crystal  system  theory  remark  result
HfCl4 on θ = 0.5 ML O (threefold hollows, 2×1) on Mo(110)  molecular adsorbate, areal density 0.89 nm⁻²  r2SCAN+rVV10  not checked against measurements; at best metastable, as a reacted form is lower in r2SCAN+rVV10  ΔE_ads (negative means binding) -2.45 eV
Gd/Ta co-doped tetragonal HfO2 (P42/nmc) with 6.25% Gd and 6.25% Ta on the cation sites  relaxed lattice parameters and positions (zero stress), one Hf28Gd2Ta2O64 SQS, no configurational averaging  LDA  not checked against measurements; the tetragonal cell is distorted, and is tetragonal only on average  smallest pseudocubic lattice constant 5.052 Å; length of the middle pseudocubic axis 5.053 Å; length of the longest pseudocubic cell edge 5.080 Å
amorphous In-Ga-Zn oxide (In:Ga:Zn = 1:2:1)  O atom (bonded to 1 In and 2 Ga at 1.83 to 2.08 Å), defect-free, quenched sample 4  LAK on r2SCAN geometries  such values missed their lab check; a learned potential made the glass  ¹⁷O QCC (C_Q) 5.56 MHz
NEt3 adsorbed on Ru(0001), with a full layer of H in fcc hollows  molecular adsorbate, areal density 0.99 nm⁻²  r2SCAN+rVV10  at best metastable, as a reacted form is lower in r2SCAN+rVV10  d_min(H_ads···Ru_surf), nonbonded 2.87 Å; largest-magnitude change in C-H bond length on adsorption (signed) -0.013 Å; largest change in C-C bond length on adsorption 0.010 Å
the aqueous equilibrium [Si(C2H4NO2)(OH)5]²⁻ + C2H5NO2 ⇌ [Si(C2H4NO2)2(OH)4]²⁻ + H2O  ligand, in any protonation state: glycinate  r2SCAN-D4/SMD//B3LYP-D4 with 12 explicit outer waters  not checked against measurements, and ωB97M-V/SMD's mean absolute error on binding constants is 1.8 log units  base-10 logarithm of the equilibrium constant at 25 °C -3.8
PH3 adsorbed on α-cristobalite SiO2(101) with 2.4 OSiMe3 and 2.4 OH per nm²  coverage 0.61 per nm², intact  r2SCAN+rVV10  one of several forms of this termination  d_min(P_ads···H_surf), nonbonded 2.50 Å; largest-magnitude change in P-H bond length on adsorption (signed) -0.006 Å
SiHMe3 adsorbed on bare TiN(100)  molecular adsorbate, areal density 0.86 nm⁻²  rev-vdW-DF2  the same calculation in r2SCAN+rVV10 missed its lab check  ΔE_ads (negative means binding) -0.61 eV
polar orthorhombic (Pca21) HfO2 with Sr on 3.12% of the cation sites and compensating vacancies on 1.56% of the O sites  (111) film at -1% biaxial strain, one quasi-random Hf31SrO63 cell, uniform polarization reversal through the tetragonal structure  r2SCAN+rVV10  the tetragonal structure is distorted  VTS per cation 33.27 Å3; calculated band gap (at the transition state) 4.5 eV
homogeneous gas reaction SiH4 + H → SiH3 + H2 (abstraction by H)  -  transition-state theory with Eckart tunneling on PW6B95-D3(BJ)//ωB97X-D3(BJ)  -  log10 of the high-pressure-limit rate constant (cm³ molecule⁻¹ s⁻¹) at 100 °C -10.9; log10 of the high-pressure-limit rate constant (cm³ molecule⁻¹ s⁻¹) at 200 °C -10.7; log10 of the high-pressure-limit rate constant (cm³ molecule⁻¹ s⁻¹) at 300 °C -10.5; log10 of the high-pressure-limit rate constant (cm³ molecule⁻¹ s⁻¹) at 400 °C -10.3
a shorted capacitor of tetragonal (P4mm) PbTiO3 (001) between VO2-ended SrVO3(001) electrodes  17 cation planes thick, ending in PbO, cubic perovskite SrVO3 strained to fit the film, abrupt single-domain model  r2SCAN+rVV10  not checked against measurements  min. principal electrode strain for lattice matching to the film (tensile > 0) 1.5 %; higher principal epitaxial strain of the electrode on the film (tensile positive) 1.5 %
splitting of Mo(CO)2* into Mo(CO)* and CO* on the tetragonal MoSi2(112) surface with silicon as the outermost layer  -  harmonic transition-state theory on optB88-vdW//rev-vdW-DF2  the same calculation in rev-vdW-DF2 missed its lab check on barriers  log10 of the forward rate coefficient in s⁻¹ at 200 °C -3.9; log10 of the forward rate coefficient in s⁻¹ at 300 °C -1.0; log10 of the forward rate coefficient in s⁻¹ at 400 °C 1.1; 300 °C reverse rate constant per site at unit coverages, log10(k/s⁻¹) 9.6
a free-standing (001) film of 6 cation layers cut from tetragonal (P42/nmc) ZrO2  indexed on a 3.6 × 3.6 × 5.2 Å cell, at -1.5% biaxial strain, bare  LDA on r2SCAN+rVV10 geometries  not checked against measurements  surface energy γ (mean of both faces, relative to the equally strained crystal) 1.7 J/m^2; formation energy from unstrained monoclinic (P21/c) bulk 481.4 meV per cation; E_rel of the parent bulk at equal strain (ref. unstrained bulk m-phase, P21/c) 47.6 meV per cation; magnitude of the vacuum potential step across the slab 0.00 eV